DFT results

| formula | space group | method | result |
|---|---|---|---|
| HfZrCSe | P-3m1 | r2SCAN meta-GGA | absorptive part of the interband relative permittivity at 0.5 eV 39; absorptive part of the interband relative permittivity at 0.75 eV 32; absorptive part of the interband relative permittivity at 1 eV 32; absorptive part of the interband relative permittivity at 1.25 eV 28; absorptive part of the interband relative permittivity at 1.5 eV 23; absorptive part of the interband relative permittivity at 2 eV 12 |
| SnPd6Ba2Sb | C2/m, monoclinic | r2SCAN meta-GGA | absorptive part of the interband relative permittivity at 0.5 eV 45; absorptive part of the interband relative permittivity at 0.75 eV 30; absorptive part of the interband relative permittivity at 1 eV 19; absorptive part of the interband relative permittivity at 1.25 eV 18; absorptive part of the interband relative permittivity at 1.5 eV 19; absorptive part of the interband relative permittivity at 2 eV 17 |
| CuMg5 | C2/m, monoclinic | r2SCAN meta-GGA | absorptive part of the interband relative permittivity at 3 eV 3.1; absorptive part of the interband relative permittivity at 5 eV 1.1 |
| Pd3NiSb8 | R-3, rhombohedral | r2SCAN meta-GGA | absorptive part of the interband relative permittivity at 0.5 eV 38; absorptive part of the interband relative permittivity at 0.75 eV 36; absorptive part of the interband relative permittivity at 1 eV 43; absorptive part of the interband relative permittivity at 1.25 eV 49; absorptive part of the interband relative permittivity at 1.5 eV 42; absorptive part of the interband relative permittivity at 2 eV 38 |
| ZnAu4Sr | C2/m, monoclinic | r2SCAN meta-GGA | absorptive part of the interband relative permittivity at 0.5 eV 93; absorptive part of the interband relative permittivity at 0.75 eV 59; absorptive part of the interband relative permittivity at 1 eV 38; absorptive part of the interband relative permittivity at 1.25 eV 34; absorptive part of the interband relative permittivity at 1.5 eV 25; absorptive part of the interband relative permittivity at 2 eV 13 |
| Ga5Au4Y2 | Fmmm, orthorhombic | r2SCAN meta-GGA | absorptive part of the interband relative permittivity at 3 eV 13; absorptive part of the interband relative permittivity at 5 eV 5.8 |
| YFe4Zn | F-43m | r2SCAN meta-GGA | absorptive part of the interband relative permittivity at 0.5 eV 82; absorptive part of the interband relative permittivity at 0.75 eV 66; absorptive part of the interband relative permittivity at 1 eV 61; absorptive part of the interband relative permittivity at 1.25 eV 30; absorptive part of the interband relative permittivity at 1.5 eV 29; absorptive part of the interband relative permittivity at 2 eV 18 |
| SnZn2Ir4Ge | P4/mmm, tetragonal | r2SCAN meta-GGA | absorptive part of the interband relative permittivity at 0.5 eV 29; absorptive part of the interband relative permittivity at 0.75 eV 19; absorptive part of the interband relative permittivity at 1 eV 14; absorptive part of the interband relative permittivity at 1.25 eV 12; absorptive part of the interband relative permittivity at 1.5 eV 12; absorptive part of the interband relative permittivity at 2 eV 12 |
| In7Ir2Y | I4/mmm, tetragonal | r2SCAN meta-GGA | absorptive part of the interband relative permittivity at 3 eV 13; absorptive part of the interband relative permittivity at 5 eV 7.3 |
| Al2Pt9Ti | P4/mmm, tetragonal | r2SCAN meta-GGA | absorptive part of the interband relative permittivity at 0.5 eV 21; absorptive part of the interband relative permittivity at 0.75 eV 31; absorptive part of the interband relative permittivity at 1 eV 30; absorptive part of the interband relative permittivity at 1.25 eV 35; absorptive part of the interband relative permittivity at 1.5 eV 31; absorptive part of the interband relative permittivity at 2 eV 39 |
| GaPtYLa | Amm2, orthorhombic | r2SCAN meta-GGA | absorptive part of the interband relative permittivity at 0.5 eV 62; absorptive part of the interband relative permittivity at 0.75 eV 48; absorptive part of the interband relative permittivity at 1 eV 38; absorptive part of the interband relative permittivity at 1.25 eV 31; absorptive part of the interband relative permittivity at 1.5 eV 20; absorptive part of the interband relative permittivity at 2 eV 15 |
| MoRh6Zn | P4/mmm | r2SCAN meta-GGA | absorptive part of the interband relative permittivity at 3 eV 23; absorptive part of the interband relative permittivity at 5 eV 6.0 |